First-principles data

Crystal & Space group & Case & Method & Density of states within about 0.4 eV of the Fermi level [states/eV per atom] \\
\hline
SrZnGe & P-6m2, No. 187 & - & optPBE-vdW & 0.363 \\
ordered Ba0.75Sr0.25 & Cmcm, No. 63 & - & HSE06 & 1.240 \\
Ba2ScPbO6 & Fm-3m, No. 225 & neutral vacant barium site, supercell of 30 atoms & PBEsol & 0.891 \\
indium(I) selenide & P6_3/mmc, No. 194 & neutral vacant indium site, supercell of 24 atoms & AM05 & 0.222 \\